First-principles data

BiNiSc (F-43m, cubic), keeping the YNiBi lattice; r2SCAN meta-GGA; shear modulus (Hill average) 43.28 GPa; Young's modulus (Hill average) 103.5 GPa; elastic constant C11 117.9 GPa; elastic constant C12 26.04 GPa; elastic constant C44 41.59 GPa